First-principles data

Calculations on bis(cyclopentadienyl)ruthenium adsorbed on bare iridium(111) (1.02 nm² surface unit cell) with transition-state theory on r²SCAN+rVV10 (remark: crowded by its periodic images; the adsorbed molecule has a nearly broken bond) yield an Arrhenius E_des for intact molecular desorption at 250 °C of 2.42 eV, a log10 of the frequency factor for molecular desorption in s⁻¹ at 250 °C of 18.2, a log10 k_des (k_des in s⁻¹) for desorption of the intact molecule at 150 °C of -10.7, a log10 k_des (k_des in s⁻¹) for desorption of the intact molecule at 250 °C of -5.1, a log10 k_des (k_des in s⁻¹) for desorption of the intact molecule at 350 °C of -1.4 and a log10 k_des (k_des in s⁻¹) for desorption of the intact molecule at 450 °C of 1.3. Calculations on MoF6 adsorbed on a full inhibitor layer of (dimethylamino)trimethylsilane (bound by SiMe3(NMe2) → SiC5H14N* + ½ H2; 2.0 per nm²), less one molecule per cell, on bare molybdenum(110) (1.54 nm² surface unit cell) with transition-state theory on r²SCAN+rVV10 (remark: not checked against measurements; with estimated vibrations) yield an Arrhenius E_des for intact molecular desorption at 400 °C of 3.91 eV, a log10 of the frequency factor for molecular desorption in s⁻¹ at 400 °C of 16.2, a log10 k_des (k_des in s⁻¹) for desorption of the intact molecule at 250 °C of -21.5, a log10 k_des (k_des in s⁻¹) for desorption of the intact molecule at 400 °C of -13.0 and a log10 k_des (k_des in s⁻¹) for desorption of the intact molecule at 550 °C of -7.7. Calculations on H2 adsorbed on amorphous Si3N4 with 4.3 NH2 and 4.3 NH per nm², carrying the product of Ru(PhEt)(Et-chd) → Ru(PhEt)* + Et-chd (1.16 nm² surface unit cell) with transition-state theory on r²SCAN+rVV10 (remark: not checked against measurements; includes a rearrangement of the surface; one patch of a glass that a learned potential made; the precursor's own reaction is doubtful; the reference surface relaxed to a lower form; the slab has a lower form) yield an Arrhenius E_des for intact molecular desorption at 250 °C of 0.11 eV, a log10 of the frequency factor for molecular desorption in s⁻¹ at 250 °C of 12.4, a log10 k_des (k_des in s⁻¹) for desorption of the intact molecule at 150 °C of 11.1, a log10 k_des (k_des in s⁻¹) for desorption of the intact molecule at 250 °C of 11.3, a log10 k_des (k_des in s⁻¹) for desorption of the intact molecule at 350 °C of 11.5 and a log10 k_des (k_des in s⁻¹) for desorption of the intact molecule at 450 °C of 11.6. With transition-state theory on r²SCAN+rVV10, we obtain for MoO2Cl2 adsorbed on a full inhibitor layer of benzaldehyde (bound by benzaldehyde → benzaldehyde*; 2.2 per nm²) on bare TiN(100) (1.78 nm² cell) (remark: not checked against measurements; its electronic state is in doubt; with estimated vibrations) an Arrhenius E_des for intact molecular desorption at 400 °C of 1.98 eV, a log10 of the frequency factor for molecular desorption in s⁻¹ at 400 °C of 19.1, a log10 k_des (k_des in s⁻¹) for desorption of the intact molecule at 250 °C of 0.0, a log10 k_des (k_des in s⁻¹) for desorption of the intact molecule at 400 °C of 4.3 and a log10 k_des (k_des in s⁻¹) for desorption of the intact molecule at 550 °C of 7.0.